When Ni3Pd3In2 (R3m) (at p = 3 GPa) is calculated with r2SCAN, the average volume per atom is 14.2 Å^3/atom.